Calculated properties

Within r2SCAN meta-GGA, B at the Cu(111)/Ta-terminated rock-salt TaN(111) coincidence interface (substituting on the most compressed Cu site, one solute atom per 0.72 nm², matched at 13:9 surface cells, rotated by 13.9°, TaN strained by -2.3% and -2.3%) (remark: not checked against measurements; an idealized interface, with no sites tried inside the TaN; the partner has distorted) is found to have an E_seg relative to an interstitial site in bulk Cu (negative if bound) of -1.81 eV.